When the (11-20) surface of In2PSb [P3m1] (4.4 Å film) is calculated with DFT-PBE, the VBM depth below vacuum is 5.23 eV.
When a (001)-oriented MgHf₂O₅ surface [Cmcm] (10.5 Å thick layer) is calculated with PW91, the VBM depth below vacuum is 5.55 eV.
When a (110)-oriented Sc₄GaN₅ surface [C2/m] (5.9 Å thick layer) is calculated with DFT-PBEsol, the VBM depth below vacuum is 3.50 eV.
When a sheet of Pb2SSe is calculated with WC (remark: doubtful), the VBM depth below vacuum is 4.31 eV.
When a (112̄0)-oriented InAlN₂ surface [P3m1] (6.6 Å thick layer) is calculated with DFT-PBEsol, the VBM depth below vacuum is 5.43 eV.
We ran DFT-PBE on the (11-20) surface of HfSiC2 [R3m] (6.6 Å film) and found that its VBM depth below vacuum is 3.78 eV.
When the (0001) surface of α-quartz GeO2 [P3221] (5.8 Å film) is calculated with HSE06@PBE, the VBM depth below vacuum is 9.55 eV.
When a (110) film of InSb (~9 Å thick, outermost Sb replaced by As) is calculated with SCAN, the VBM depth below vacuum is 4.87 eV.
We ran DFT (LDA) on a (100)-oriented Zn₂SeTe surface [Pmn2₁] (8.3 Å thick layer) and found that its VBM depth below vacuum is 5.76 eV.
We ran DFT (LDA) on a sheet of WMoS₄ [Pmma] (2L) and found that its VBM depth below vacuum is 5.66 eV.
We ran DFT (LDA) on a sheet of Au₂WS₄ [P4̄2m] (3L) and found that its VBM depth below vacuum is 5.29 eV.
When a (100)-oriented KLaTi₂O₆ surface [I4̄2m] (10.9 Å thick layer) is calculated with DFT (LDA), the VBM depth below vacuum is 6.56 eV.
When a (001)-oriented TaNO surface [C2/m] (12.8 Å thick layer) is calculated with DFT-PBE, the VBM depth below vacuum is 6.08 eV.
When a (100)-oriented Cd₂SeTe surface [Pmn2₁] (4.4 Å thick layer) is calculated with DFT (r2SCAN), the VBM depth below vacuum is 5.97 eV.
When the (100) surface of monoclinic AlGaO3 [C2/m] (17.7 Å film) is calculated with DFT-PBEsol, the VBM depth below vacuum is 7.11 eV.
When the (110) face of cubic diamond (C) (d_slab = 8.8 Å, hydrogen termination) is calculated with vdW-DF-cx, the VBM depth below vacuum is 3.24 eV.